Calculated properties

Calculations on NiCp(NO) adsorbed on Ni-terminated δ-Ni2Si(100) (axes b < a < c) precovered with 7.6 H per nm² (in-plane cell area 1.05 nm²) with rev-vdW-DF2 (remark: the layer rearranges into a higher form than its reference, and a lower one may exist) yield an intra-adsorbate Ni–N bond length of 1.84 Å and an intra-adsorbate N–O bond length of 1.19 Å.